Q: What does PBEsol give for rhombohedral Lu$_2$CoNi$_3$ (R$\bar{3}$m)?
A: The bulk elastic modulus is 149 GPa.

Task: estimate the PET-OMat-S (machine-learned potential) result for monoclinic Hf$_2$ZrTi$_3$Al$_6$ (C2/m).
Answer: bulk elastic modulus 106 GPa

Q: What does HSE06 give for Zr3In (Pmmm)?
A: The bulk elastic modulus is 96 GPa.

Task: estimate the PET-MAD-S 1.6 (machine-learned potential) result for hexagonal FrScSe$_2$ (P6$_3$/mmc).
Answer: bulk elastic modulus 40 GPa

Task: estimate the MACE-MPA-0 (machine-learned potential) result for tetragonal Ni$_2$AgZn (P4/mmm) (remark: doubtful: it relaxed to a cell whose proportions differ from the given one's by over 8%).
Answer: bulk elastic modulus 129 GPa

Q: What does PET-OMat-S (machine-learned potential) give for cubic ZrAuAl (F$\bar{4}$3m)?
A: The bulk elastic modulus is 114 GPa.

Task: estimate the PBEsol result for Mg2Ag2Ga2Se3S3 (P1).
Answer: bulk elastic modulus 59 GPa

Task: estimate the PET-OMat-S (machine-learned potential) result for BaIr2O6 (P-31m).
Answer: bulk elastic modulus 88 GPa

Q: What does MACE-MPA-0+D3(BJ) (machine-learned potential) give for monoclinic ZrTiO$_4$Br$_4$ (C2)?
A: The bulk elastic modulus is 25 GPa.

Q: What does r2SCAN give for PtSi (C2/m)?
A: The bulk elastic modulus is 172 GPa.

Task: estimate the PBEsol result for B3AlP3As (Pmm2).
Answer: bulk elastic modulus 131 GPa

Q: What does MACE-MPA-0 (machine-learned potential) give for hexagonal Sc$_4$SnC$_2$Sb (P$\bar{6}$m2)?
A: The bulk elastic modulus is 86 GPa.

Q: What does LDA give for half-Heusler TaCoSn (F$\bar{4}$3m)?
A: The bulk elastic modulus is 194 GPa.

Q: What does MACE-MPA-0 (machine-learned potential) give for rhombohedral BeCdZn$_2$Te$_4$ (R3m)?
A: The bulk elastic modulus is 47 GPa.

Task: estimate the PBEsol result for monoclinic Mg$_2$AlGeP (P2$_1$/m).
Answer: bulk elastic modulus 61 GPa

Task: estimate the HSE06 result for MgAgNiAl (F-43m).
Answer: bulk elastic modulus 104 GPa

Q: What does PET-OMat-S (machine-learned potential) give for tetragonal AgZn$_2$AlTe$_4$ (I$\bar{4}$2m)?
A: The bulk elastic modulus is 42 GPa.

Task: estimate the PBEsol result for monoclinic Cu$_2$Ag$_2$In (Cm).
Answer: bulk elastic modulus 121 GPa

Q: What does PBEsol give for cubic La$_4$SeO$_3$ (Pm$\bar{3}$m)?
A: The bulk elastic modulus is 109 GPa.

Task: estimate the HISS result for tetragonal Y$_3$RuZn$_2$ (P4/mmm).
Answer: bulk elastic modulus 76 GPa

Q: What does r2SCAN give for tetragonal Ag$_4$Al (I4/m)?
A: The bulk elastic modulus is 106 GPa.

Q: What does PET-MAD-S 1.6 (machine-learned potential) give for ZrNbCGe (P-3m1)?
A: The bulk elastic modulus is 163 GPa.

Q: What does PBEsol give for La3YCo4 (Imm2)?
A: The bulk elastic modulus is 79 GPa.

Q: What does SevenNet-0 (machine-learned potential) give for SrNiSi2 (R3m)?
A: The bulk elastic modulus is 70 GPa.

Task: estimate the PBEsol result for Ti2AuZn (I4/mmm).
Answer: bulk elastic modulus 142 GPa

Task: estimate the PET-MAD-S 1.6 (machine-learned potential) result for orthorhombic FrCs$_3$Br$_4$ (Cmmm).
Answer: bulk elastic modulus 10 GPa

Q: What does PET-OMat-S (machine-learned potential) give for monoclinic Cu$_2$AlGaCl$_8$ (C2)?
A: The bulk elastic modulus is 6 GPa.

Task: estimate the PET-OMat-S (machine-learned potential) result for hexagonal BaCdCu (P$\bar{6}$m2).
Answer: bulk elastic modulus 32 GPa

Q: What does HISS give for tetragonal Hf$_5$W (P4/mmm)?
A: The bulk elastic modulus is 118 GPa.

Q: What does rVV10 give for trigonal Nb$_2$PtS$_4$Se$_2$ (P3m1)?
A: The bulk elastic modulus is 45 GPa.

Task: estimate the EAM (force field) result for tetragonal TiMo$_2$Pt (P4$_2$/mmc).
Answer: bulk elastic modulus 210 GPa

Task: estimate the SevenNet-l3i5 (machine-learned potential) result for hexagonal ZrOsSi (P$\bar{6}$2m).
Answer: bulk elastic modulus 207 GPa